First-principles data

| crystal | space group | case | functional | remark | result |
|---|---|---|---|---|---|
| trigonal Sr2TeBr2 | #164 | S_Br center, 1 of 12 replaced | vdW-DF-cx | doubtful | net μ_spin per cell 0.349 Bohr magnetons; maximum local spin moment 0.118 Bohr magnetons |
| AlFe9Si6 | P1 | middle pair | r²SCAN | doubtful: the cells may differ in a second way, such as a distortion that only some of them made, so their differences needn't come from the stated change | net μ_spin per cell 29.96 Bohr magnetons |
| orthorhombic V2NbMoS8 | #44 | Ti_V center, 1 of 4 replaced | HSE06+D3(BJ) | - | net μ_spin per cell 3.002 Bohr magnetons; maximum local spin moment 1.091 Bohr magnetons |
| trigonal Li2TiN2 | #164 | neutral H_i center, supercell size: 45 atoms | optB88-vdW | - | net μ_spin per cell 0.943 Bohr magnetons; maximum local spin moment 0.187 Bohr magnetons |
| NaAg3HfS4 | P-43m | neutral Hf vacancy, 36-atom cell | AM05 | - | net μ_spin per cell 2.093 Bohr magnetons; maximum local spin moment 0.302 Bohr magnetons |
| orthorhombic strontium metatantalate (SrTa2O6) | #62 | In_Sr center, 1 of 4 replaced | r2SCAN+D3(BJ)-ATM | - | net μ_spin per cell 1 Bohr magnetons; maximum local spin moment 0.311 Bohr magnetons |
| herzenbergite (tin monosulfide) | - | Rh_Sn center, 1 of 16 replaced | LDA | - | net μ_spin per cell 0.999 Bohr magnetons; maximum local spin moment 0.425 Bohr magnetons |
| orthorhombic lithium oxide (Li2O) | #62 | As_O center, 1 of 16 replaced | r²SCAN | - | net μ_spin per cell 1 Bohr magnetons; maximum local spin moment 0.350 Bohr magnetons |
| CsRbC2 | Pnma | neutral C vacancy, 32-atom cell | r2SCAN+D3(BJ)-ATM | - | net μ_spin per cell 2 Bohr magnetons; maximum local spin moment 1.582 Bohr magnetons |
| cotunnite-type europium(II) chloride | - | neutral V_Cl center (3-fold site), supercell size: 24 atoms | N12 | - | net μ_spin per cell 57 Bohr magnetons; maximum local spin moment 6.780 Bohr magnetons |
| orthorhombic manganese tungstate (MnWO4) | #63 | neutral V_Mn center, supercell size: 36 atoms | DSH | not the ground state | net μ_spin per cell 23 Bohr magnetons; maximum local spin moment 4.409 Bohr magnetons |
| cubic WSnO4 | #198 | In_Sn center, 1 of 4 replaced | r²SCAN | - | net μ_spin per cell 1 Bohr magnetons; maximum local spin moment 0.439 Bohr magnetons |
| orthorhombic BaHgSnS4 | #40 | Nb_Sn center, 1 of 4 replaced | r²SCAN | - | net μ_spin per cell 1 Bohr magnetons; maximum local spin moment 0.453 Bohr magnetons |
| Sn2GeSi5 | Cmm2 | neutral Ge vacancy, 32-atom cell | LDA | doubtful | net μ_spin per cell 0.190 Bohr magnetons; maximum local spin moment 0.056 Bohr magnetons |
| orthorhombic Rb4Zn2PbSn | #38 | neutral V_Sn center, supercell size: 32 atoms | PBEsol | doubtful | net μ_spin per cell 0.450 Bohr magnetons; maximum local spin moment 0.016 Bohr magnetons |
| cubic bismuth orthosilicate (Bi4Si3O12) | #220 | Ti_Bi center, 1 of 8 replaced | rSCAN | - | net μ_spin per cell 1 Bohr magnetons; maximum local spin moment 0.869 Bohr magnetons |
| hexagonal calcium monophosphide (CaP) | #189 | Sn_P center (site 1 of 2), 1 of 18 replaced | r²SCAN | doubtful | net μ_spin per cell 0.500 Bohr magnetons; maximum local spin moment 0.072 Bohr magnetons |
| CaH2F4 | Fddd | neutral F vacancy, 28-atom cell | PBEsol | - | net μ_spin per cell 0.999 Bohr magnetons |
| Na2SrSnI6 | R3 | Hg substituting for Na (site 2 of 2), 1 in 6 | r²SCAN | - | net μ_spin per cell 1 Bohr magnetons; maximum local spin moment 0.410 Bohr magnetons |
| Ga3BAs4 | P1 | Te substituting for B, 1 in 4 | LDA | - | net μ_spin per cell 0.960 Bohr magnetons; maximum local spin moment 0.350 Bohr magnetons |
| B8 magnesium telluride | - | Ge_Te center, 6.25% Ge substitution | LAK | - | net μ_spin per cell 2 Bohr magnetons; maximum local spin moment 0.524 Bohr magnetons |
| NaH3O2 | Pbca | neutral H vacancy (site 3 of 3), 48-atom cell | r2SCAN+D3(BJ) | - | net μ_spin per cell 1 Bohr magnetons |
| tetragonal ScMnAsO | #129 | neutral Sc_i center, supercell size: 32 atoms | LDA | doubtful | net μ_spin per cell 13.71 Bohr magnetons |
| SrBeF4 | P21/c | Cu substituting for Be, 1 in 8 | PBEsol | - | net μ_spin per cell 1 Bohr magnetons; maximum local spin moment 0.697 Bohr magnetons |
| tetragonal RbNaO | #129 | neutral V_Rb center, supercell size: 24 atoms | PBEsol+D3(BJ) | - | net μ_spin per cell 1 Bohr magnetons; maximum local spin moment 0.162 Bohr magnetons |
| CsFeF4 | P4/nmm | Rb substituting for Cs (site 2 of 2), 1 in 4 | r²SCAN | not the ground state | net μ_spin per cell 20 Bohr magnetons; maximum local spin moment 4.294 Bohr magnetons |
| Ba3Sb2P | P-62m | Sn substituting for Sb, 12.5% Sn | mBEEF | - | net μ_spin per cell 1.002 Bohr magnetons; maximum local spin moment 0.237 Bohr magnetons |
| rhombohedral Y2Sc2GaN5 | #160 | Pb_Sc center (site 2 of 2), 1 of 6 replaced | r²SCAN | - | net μ_spin per cell 1 Bohr magnetons; maximum local spin moment 0.192 Bohr magnetons |
| In6GaAlN8 | Cm | neutral In vacancy (site 2 of 6), 32-atom cell | r2SCAN+D4 | - | net μ_spin per cell 3 Bohr magnetons; maximum local spin moment 0.690 Bohr magnetons |
| triclinic Cs6Li9S2Br13 | #1 | distant pair | SCAN | - | net μ_spin per cell 2 Bohr magnetons; maximum local spin moment 0.409 Bohr magnetons |
| triclinic In7GaPAs7 | #1 | neutral V_In center (site 3 of 7), supercell size: 32 atoms | HSE06 | doubtful | net μ_spin per cell 0.500 Bohr magnetons; maximum local spin moment 0.277 Bohr magnetons |
| tetragonal Ca2YCu2 | #127 | Mn_Cu center, 1 of 12 replaced | r2SCAN+rVV10 | doubtful | net μ_spin per cell 3.774 Bohr magnetons |